Simulation summary

1. W(111)/wz-AlN(0001)/W(111) heterostructure under short-circuit conditions, 8 cation planes thick, bcc W strained to fit the film, abrupt single-domain model, at the interface that the polarization points toward: r²SCAN+rVV10 (remark: not checked against measurements) d_int (last cation plane of the film to first plane of the electrode) 2.15 angstrom, buckling of the first electrode layer 0.26 angstrom, Q_Bader/A of the electrode's nearer half -4.40 e/nm², mean QTAIM charge of the outermost N atoms in the film -2.38 e, largest outward offset of the film's N from its terminal cation layer -0.42 angstrom
2. Ni(tmeda)Cl adsorbed on Ni/Si-terminated NiSi(111), tmeda: tetramethylethylenediamine: rev-vdW-DF2 closest Ni(ads)–Si(surf) contact 2.18 angstrom, shortest adsorbate-surface Ni-Ni bond length 2.68 angstrom, closest N(ads)–Si(surf) contact 2.11 angstrom, closest Cl(ads)–Si(surf) contact 2.31 angstrom, r(Ni–N) within the adsorbate 2.15 angstrom, d_max(C-N) within the adsorbate 1.51 angstrom
3. clean (001) surface of C54-TiSi2, dichlorobis(cyclopentadienyl)hafnium adsorbed, supercell area of 1.57 nm²: transition-state theory on r²SCAN+rVV10 (remark: not checked against measurements; the adsorbed molecule has a nearly broken bond; the slab has a lower form) kB T² d ln k_des/dT for molecular desorption at 250 °C 2.34 eV, log10 of the pre-exponential for desorption of the adsorbed molecule without reaction, in s⁻¹, at 250 °C 18.1, base-10 logarithm of the rate constant for desorption of the intact molecule in s⁻¹ at 150 °C -9.7, base-10 logarithm of the rate constant for desorption of the intact molecule in s⁻¹ at 250 °C -4.3, base-10 logarithm of the rate constant for desorption of the intact molecule in s⁻¹ at 350 °C -0.8, base-10 logarithm of the rate constant for desorption of the intact molecule in s⁻¹ at 450 °C 1.8
4. H-terminated Si(110) (one H per top-layer Si atom), Si atom (in C3H9Si; bonded to 3 C, and to Si of the surface) of the adsorbed product of the step Si-H* + SiMe3(NMe2) → Si-SiMe3* + HNMe2, adsorbed at an areal density of 0.80/nm²: PBEsol ΔSCF on r²SCAN+rVV10 geometries (remark: not checked against measurements; the product may have lower forms) Si 2p3/2 binding energy shift with respect to Si bound to one N and 3 C in gaseous (dimethylamino)trimethylsilane -1.26 eV
5. Al1 N1, Sb atom occupying an Al lattice site (Sb_Al), direction-averaged value for charge-neutral defects: HSE06 (partly with r²SCAN force constants) + T-matrix and Boltzmann transport (remark: the same calculation in r2SCAN missed its lab check) defect density required to reduce the lattice thermal conductivity by 10% at 300 K 1.6e+18 cm^-3, defect density required to reduce the lattice thermal conductivity by 50% at 300 K 3.1e+19 cm^-3
6. clean Ru(0001), reaction Hf(NMe2)4 → C8H23HfN4* + H* (by C-H scission; Hf(NMe2)4 = tetrakis(dimethylamido)hafnium) at a full inhibitor layer of methanesulfonic acid (bound by MeSO3H → CH3SO3* + ½ H2; 5.7 per nm²), surface cell area 1.57 nm², p = 10 Pa: transition-state theory on r²SCAN+rVV10 (remark: not checked against measurements; a product has no bond to the surface, and might desorb; an inhibitor lifts off the surface, over an unknown barrier; includes a rearrangement of the surface; the inhibitors move aside, over an unknown barrier; with estimated vibrations) log10(k_−1/s⁻¹) for the reverse step at 250 °C -1.5
7. reaction Mo(PhEt)2* → Mo(PhEt)* + PhEt* on Mo(321), PhEt: ethylbenzene: optB88-vdW//rev-vdW-DF2 (remark: this method puts whole depositions too far uphill) surface reaction energy ΔE, each adsorbate in its own cell -0.36 eV
8. Mg1 O1 (Fm-3m), sheared along [001] on (110), cell otherwise free to relax: DFT-r2SCAN (remark: not checked against measurements; in r2SCAN an instability sets in before the peak) shear strain (engineering) at peak stress 33.8 %
9. monocation [Cu(C3H4N2)(OH)(H2O)3]⁺ in water solution, square pyramidal, doublet, ligand bound by 1 ring N, protonated at ring N; ligand, in any protonation state: imidazole: ωB97M-V/SMD//B3LYP-D4 with no outer waters Cu partial atomic charge (IAO) 1.39 e, intrinsic atomic orbital charge on the imidazole ligand 0.16 e, IAO charge on the hydroxide ligand -0.76 e, mean IAO partial charge on the H₂O ligands 0.07 e, partial charge on the most positive H atom from intrinsic atomic orbital analysis 0.437 e, integrated spin density on Cu 0.71
10. Ga1 N1, vacancy-O pair (V_Ga–O_N), charge 0, spin 1, about Cs symmetry, nucleus: Ga with 4 N at 1.87 to 1.99 Å, 3.3 Å from the atom with the most spin, mean of 2 alike: DFT-HSE06 (remark: the ground state is unsure; the isotropic part lacks core polarization) ⁶⁹Ga A-tensor eigenvalue of least magnitude -8.71 MHz, middle principal value of A(⁶⁹Ga) by magnitude -9.14 MHz, largest-magnitude principal value of the ⁶⁹Ga hyperfine tensor -9.60 MHz
11. a-InGaZnO4 (low density, 5.53 g/cc), O atom (bonded to 1 Ga and 2 Zn at 1.81 to 1.94 Å), pristine, quenched model 8: HSE06 on r²SCAN geometries (remark: such values missed their lab check; a learned potential made the glass) ¹⁷O quadrupolar coupling constant C_Q 4.51 MHz
12. β-Si3N4 (P63/m), Au on Si's site, charge -1, atom: N with 2 Si at 1.67 to 1.69 Å and 1 Au at 1.97 Å, 2.0 Å from the defect: PBEsol ΔSCF on r²SCAN geometries (remark: such values missed their lab check; the ground state's spin is unsure; less sure, as charge may have moved towards the hole) N 1s BE shift referenced to the same crystallographic site in the pristine host -1.10 eV, N 1s BE shift referenced to the mean over N sites in the pristine host -1.38 eV
13. gas-phase reaction AlH2(NH2) → AlH(NH2) + H: ωB97M(2)//PBE0-D3(BJ) (remark: not checked against measurements) bond dissociation enthalpy at 298 K 361.1 kJ/mol
14. reaction CH3CNCH3* → CH3NCCH2* + H* on Ru/Si-terminated CsCl-type RuSi(110): harmonic transition-state theory on RPBE//rev-vdW-DF2 lg(k_fwd/s⁻¹) at 200 °C -2.0, lg(k_fwd/s⁻¹) at 300 °C 0.3, lg(k_fwd/s⁻¹) at 400 °C 1.9, log10(k_rev/s⁻¹) at 300 °C, per site at unit coverages 8.9
15. amorphous Si2N2O with 1.7 NH2, 3.4 OH and 3.4 NH per nm², etch step (*NH)2(*O)SiF + HF(g) + NH3(g) → (*NH)(*O)SiF2 + *NH2 + NH3(g) (HF breaking the Si-N back bond, with NH3 as the proton's relay), at the Si that starts bonded to F at 1.59, O at 1.64, N at 1.69 and N at 1.71 Å, whose 1.71 Å bond breaks, 1.18 nm² cell: rev-vdW-DF2//r²SCAN+rVV10 (remark: r2SCAN+rVV10 missed its lab check on barriers; its edge-sharing tetrahedra may be unusually reactive; one patch of a glass that a learned potential made; one site of one small amorphous model; the surface is metastable, as it has a lower form) activation energy from the adsorbed state 0.38 eV, relative TS energy (separated reactants = 0) -0.89 eV, reverse barrier from the adsorbed products 0.64 eV, overall energy barrier (largest increase from any state to a subsequent one, including desorption) 0.38 eV
16. Ta(OEt)5 adsorbed on bare Cu(111), adsorbed without dissociation, 0.67/nm²: r²SCAN+rVV10 net atoms-in-molecules (Bader) charge on the adsorbate -0.17 e, adsorption-induced work function change -1.33 eV